| formula | symmetry | theory | lattice contribution to the a-axis thermal conductivity at room temperature (HSE06 + BTE) [W/mK] | phononic thermal conductivity κph parallel to the crystallographic b axis at room temperature from the BTE at the HSE06 level [W/mK] | lattice thermal conductivity along the c axis at room temperature (BTE, HSE06) [W/mK] | phonon MFP at 50% of cumulative κL at room temperature from the HSE06 Boltzmann transport equation [nm] | κL,avg (300 K, isotopically pure, BTE, HSE06) [W/mK] | fraction of the scattering of heat-carrying phonons arising from four-phonon (4ph) processes in an HSE06 Boltzmann transport calculation at room temperature [%] | measured |
|---|---|---|---|---|---|---|---|---|---|
| Mg6Ge2Si | Immm | HSE06 hybrid DFT | 6.76 | 6.42 | 5.67 | 26.9 | 6.55 | 5.3 | - |
| monoclinic ZrO2 | P21/c | HSE06 hybrid DFT | 10.37 | 10.76 | 9.29 | 24.8 | 10.31 | 4.0 | thermal conductivity = 7.1 W/(m K) (monoclinic, ceramic, 298 K, undoped), thermal conductivity = 7.1 W/(m K) (monoclinic, ceramic, 298 K) |
| calcium ferrite-type CaAl2O4 | - | HSE06 hybrid DFT | 10.04 | 21.46 | 9.24 | 20.4 | 13.73 | 3.0 | - |
| K2GeSe3 | P-1 | HSE06 hybrid DFT | 0.43 | 0.39 | 0.42 | 7.3 | 0.42 | 21.7 | - |